First-principles data

cubic ScWV4 (space group No. 216) was studied in HSE06, where its formation energy equals 0.16 eV per atom. monoclinic SrCaMgTeO6 (space group No. 8) was studied in PBEsol, where its calculated smallest direct gap equals 2.989 eV. monoclinic Ge2BiSbS5 (space group No. 8) was studied in r2SCAN, where its formation energy equals -0.25 eV per atom. Within PBEsol, trigonal MgHg2Zn3Se6 (space group No. 156) is found to have a formation energy of -0.57 eV per atom.